| Crystal | Space group | Theory | VBM-referenced center of mass of the occupied S 3p partial DOS [eV] |
|---|---|---|---|
| AgCu2TaS4 | I-42m | r²SCAN | -3.84 |